Relaxed structures from a DFT study of CN adsorbed on Ir(111) precovered with 5.8 N per nm²

They can include metastable forms and reference structures, such as a clean host or a free molecule. Learned potentials proposed many of the starting structures, and made any amorphous part.

A slab (CIr96N7), relaxed in rev-vdW-DF2 with the first 64 atoms held:
104
Lattice="10.9144 0 0 -5.4572 9.4522 0 0 0 27.5" pbc="T T F"
Ir 1.364 0.788 6
Ir 4.093 0.788 6
Ir 6.822 0.788 6
Ir 9.55 0.788 6
Ir 0 3.151 6
Ir 2.729 3.151 6
Ir 5.457 3.151 6
Ir 8.186 3.151 6
Ir -1.364 5.514 6
Ir 1.364 5.514 6
Ir 4.093 5.514 6
Ir 6.822 5.514 6
Ir -2.729 7.877 6
Ir 0 7.877 6
Ir 2.729 7.877 6
Ir 5.457 7.877 6
Ir 0 0 8.228
Ir 2.729 0 8.228
Ir 5.457 0 8.228
Ir 8.186 0 8.228
Ir -1.364 2.363 8.228
Ir 1.364 2.363 8.228
Ir 4.093 2.363 8.228
Ir 6.822 2.363 8.228
Ir -2.729 4.726 8.228
Ir 0 4.726 8.228
Ir 2.729 4.726 8.228
Ir 5.457 4.726 8.228
Ir -4.093 7.089 8.228
Ir -1.364 7.089 8.228
Ir 1.364 7.089 8.228
Ir 4.093 7.089 8.228
Ir 0 1.575 10.456
Ir 2.729 1.575 10.456
Ir 5.457 1.575 10.456
Ir 8.186 1.575 10.456
Ir -1.364 3.938 10.456
Ir 1.364 3.938 10.456
Ir 4.093 3.938 10.456
Ir 6.822 3.938 10.456
Ir -2.729 6.301 10.456
Ir 0 6.301 10.456
Ir 2.729 6.301 10.456
Ir 5.457 6.301 10.456
Ir -4.093 8.665 10.456
Ir -1.364 8.665 10.456
Ir 1.364 8.665 10.456
Ir 4.093 8.665 10.456
Ir 1.364 0.788 12.684
Ir 4.093 0.788 12.684
Ir 6.822 0.788 12.684
Ir 9.55 0.788 12.684
Ir 0 3.151 12.684
Ir 2.729 3.151 12.684
Ir 5.457 3.151 12.684
Ir 8.186 3.151 12.684
Ir -1.364 5.514 12.684
Ir 1.364 5.514 12.684
Ir 4.093 5.514 12.684
Ir 6.822 5.514 12.684
Ir -2.729 7.877 12.684
Ir 0 7.877 12.684
Ir 2.729 7.877 12.684
Ir 5.457 7.877 12.684
Ir 6.83 2.36 14.841
Ir 2.73 4.732 14.84
Ir -2.73 9.444 14.842
Ir 5.468 -0.001 14.914
Ir 8.198 0.003 14.944
Ir 1.365 2.355 14.909
Ir 4.098 2.36 14.909
Ir 9.55 2.362 14.85
Ir 0.013 4.73 14.911
Ir 5.458 4.729 14.906
Ir 8.191 4.715 14.911
Ir -4.09 7.091 14.855
Ir -1.37 7.09 14.908
Ir 1.367 7.087 14.85
Ir 4.09 7.088 14.94
Ir -5.451 9.444 14.936
Ir 0.034 1.578 17.131
Ir 2.748 1.58 17.141
Ir 5.461 1.57 17.146
Ir 1.382 3.899 17.145
Ir 4.11 3.922 17.137
Ir 6.803 3.939 17.142
Ir 5.461 6.26 17.133
Ir -1.33 8.682 17.139
Ir 1.356 8.67 17.134
Ir 8.192 1.543 17.226
Ir -1.31 3.986 17.159
Ir -2.694 6.227 17.166
Ir -0.063 6.301 17.159
Ir 2.76 6.304 17.225
Ir -4.098 8.672 17.231
Ir 4.107 8.657 17.178
N 2.827 0.041 18.319
N -1.264 2.414 18.303
N 6.752 2.414 18.328
N 2.733 4.62 18.32
N 6.832 6.974 18.299
N 1.273 7.129 18.302
C 4.111 8.647 19.138
N 4.111 8.645 20.31

A slab (CIr96N7), relaxed in rev-vdW-DF2 with the first 64 atoms held:
104
Lattice="10.9144 0 0 -5.4572 9.4522 0 0 0 27.5" pbc="T T F"
Ir 1.364 0.788 6
Ir 4.093 0.788 6
Ir 6.822 0.788 6
Ir 9.55 0.788 6
Ir 0 3.151 6
Ir 2.729 3.151 6
Ir 5.457 3.151 6
Ir 8.186 3.151 6
Ir -1.364 5.514 6
Ir 1.364 5.514 6
Ir 4.093 5.514 6
Ir 6.822 5.514 6
Ir -2.729 7.877 6
Ir 0 7.877 6
Ir 2.729 7.877 6
Ir 5.457 7.877 6
Ir 0 0 8.228
Ir 2.729 0 8.228
Ir 5.457 0 8.228
Ir 8.186 0 8.228
Ir -1.364 2.363 8.228
Ir 1.364 2.363 8.228
Ir 4.093 2.363 8.228
Ir 6.822 2.363 8.228
Ir -2.729 4.726 8.228
Ir 0 4.726 8.228
Ir 2.729 4.726 8.228
Ir 5.457 4.726 8.228
Ir -4.093 7.089 8.228
Ir -1.364 7.089 8.228
Ir 1.364 7.089 8.228
Ir 4.093 7.089 8.228
Ir 0 1.575 10.456
Ir 2.729 1.575 10.456
Ir 5.457 1.575 10.456
Ir 8.186 1.575 10.456
Ir -1.364 3.938 10.456
Ir 1.364 3.938 10.456
Ir 4.093 3.938 10.456
Ir 6.822 3.938 10.456
Ir -2.729 6.301 10.456
Ir 0 6.301 10.456
Ir 2.729 6.301 10.456
Ir 5.457 6.301 10.456
Ir -4.093 8.665 10.456
Ir -1.364 8.665 10.456
Ir 1.364 8.665 10.456
Ir 4.093 8.665 10.456
Ir 1.364 0.788 12.684
Ir 4.093 0.788 12.684
Ir 6.822 0.788 12.684
Ir 9.55 0.788 12.684
Ir 0 3.151 12.684
Ir 2.729 3.151 12.684
Ir 5.457 3.151 12.684
Ir 8.186 3.151 12.684
Ir -1.364 5.514 12.684
Ir 1.364 5.514 12.684
Ir 4.093 5.514 12.684
Ir 6.822 5.514 12.684
Ir -2.729 7.877 12.684
Ir 0 7.877 12.684
Ir 2.729 7.877 12.684
Ir 5.457 7.877 12.684
Ir 0.003 4.721 14.824
Ir 4.103 7.093 14.849
Ir 6.813 7.092 14.847
Ir 2.742 0.003 14.91
Ir 5.46 0.009 14.859
Ir 8.181 0.004 14.904
Ir -1.347 2.358 14.919
Ir 1.359 2.359 14.916
Ir 4.097 2.361 14.865
Ir 6.821 2.358 14.873
Ir -2.725 4.727 14.904
Ir 2.734 4.727 14.913
Ir 5.462 4.722 14.945
Ir -1.364 7.084 14.906
Ir 1.372 7.083 14.914
Ir 5.461 9.437 14.897
Ir -1.363 3.939 17.141
Ir 1.39 3.941 17.135
Ir 4.07 3.949 17.145
Ir 6.879 3.959 17.146
Ir -2.712 6.293 17.136
Ir 0.012 6.302 17.14
Ir 2.736 6.297 17.146
Ir -1.354 8.619 17.14
Ir 1.37 8.623 17.138
Ir 0.009 1.506 17.198
Ir 2.676 1.575 17.159
Ir 8.261 1.581 17.162
Ir 5.467 6.263 17.232
Ir -4.045 8.708 17.151
Ir 4.063 8.709 17.153
Ir 5.474 1.573 17.295
N 3.939 2.439 18.342
N 6.993 2.446 18.341
N 0.016 4.715 18.276
N -3.993 7.158 18.307
N 4.016 7.163 18.315
N 0.005 9.273 18.343
C 0.026 1.55 19.158
N 0.035 1.579 20.33

A slab (CIr96N7), relaxed in rev-vdW-DF2 with the first 64 atoms held:
104
Lattice="10.9144 0 0 -5.4572 9.4522 0 0 0 27.5" pbc="T T F"
Ir 1.364 0.788 6
Ir 4.093 0.788 6
Ir 6.822 0.788 6
Ir 9.55 0.788 6
Ir 0 3.151 6
Ir 2.729 3.151 6
Ir 5.457 3.151 6
Ir 8.186 3.151 6
Ir -1.364 5.514 6
Ir 1.364 5.514 6
Ir 4.093 5.514 6
Ir 6.822 5.514 6
Ir -2.729 7.877 6
Ir 0 7.877 6
Ir 2.729 7.877 6
Ir 5.457 7.877 6
Ir 0 0 8.228
Ir 2.729 0 8.228
Ir 5.457 0 8.228
Ir 8.186 0 8.228
Ir -1.364 2.363 8.228
Ir 1.364 2.363 8.228
Ir 4.093 2.363 8.228
Ir 6.822 2.363 8.228
Ir -2.729 4.726 8.228
Ir 0 4.726 8.228
Ir 2.729 4.726 8.228
Ir 5.457 4.726 8.228
Ir -4.093 7.089 8.228
Ir -1.364 7.089 8.228
Ir 1.364 7.089 8.228
Ir 4.093 7.089 8.228
Ir 0 1.575 10.456
Ir 2.729 1.575 10.456
Ir 5.457 1.575 10.456
Ir 8.186 1.575 10.456
Ir -1.364 3.938 10.456
Ir 1.364 3.938 10.456
Ir 4.093 3.938 10.456
Ir 6.822 3.938 10.456
Ir -2.729 6.301 10.456
Ir 0 6.301 10.456
Ir 2.729 6.301 10.456
Ir 5.457 6.301 10.456
Ir -4.093 8.665 10.456
Ir -1.364 8.665 10.456
Ir 1.364 8.665 10.456
Ir 4.093 8.665 10.456
Ir 1.364 0.788 12.684
Ir 4.093 0.788 12.684
Ir 6.822 0.788 12.684
Ir 9.55 0.788 12.684
Ir 0 3.151 12.684
Ir 2.729 3.151 12.684
Ir 5.457 3.151 12.684
Ir 8.186 3.151 12.684
Ir -1.364 5.514 12.684
Ir 1.364 5.514 12.684
Ir 4.093 5.514 12.684
Ir 6.822 5.514 12.684
Ir -2.729 7.877 12.684
Ir 0 7.877 12.684
Ir 2.729 7.877 12.684
Ir 5.457 7.877 12.684
Ir 9.548 2.354 14.842
Ir 5.457 4.72 14.839
Ir -1.357 7.092 14.841
Ir 8.197 0.004 14.912
Ir 10.913 -0.001 14.851
Ir 4.092 2.355 14.862
Ir 6.812 2.352 14.924
Ir -2.727 4.723 14.907
Ir 0.004 4.709 14.903
Ir 2.743 4.723 14.907
Ir -4.091 7.094 14.907
Ir 1.358 7.097 14.89
Ir 4.088 7.08 14.924
Ir -2.714 9.448 14.922
Ir 0.003 9.451 14.87
Ir 1.352 2.361 14.964
Ir 8.171 1.579 17.138
Ir -1.374 3.928 17.141
Ir 1.367 3.935 17.129
Ir 6.853 3.945 17.134
Ir -2.734 6.278 17.137
Ir -0.006 6.25 17.115
Ir 5.485 6.313 17.136
Ir -4.081 8.649 17.137
Ir 2.718 1.548 17.151
Ir 5.494 1.566 17.226
Ir 4.097 3.933 17.168
Ir 2.694 6.324 17.184
Ir -1.373 8.636 17.247
Ir 4.071 8.587 17.172
Ir 1.435 8.658 17.161
Ir 0.043 1.57 17.253
N 3.997 2.327 18.339
N 9.468 2.397 18.326
N 5.549 4.772 18.299
N -1.356 6.944 18.321
N 5.447 9.324 18.327
N 0.119 9.387 18.352
C 2.124 5.354 18.8
N 1.621 4.496 19.468
